Computed values

DFT-HSE06 run on Bi2GaSbTe6 (Cm, monoclinic) (remark: doubtful: it includes the strain energy of another functional's geometry) finished: E − E(Pm order, 30% unlike pairs) = -11.12 meV/atom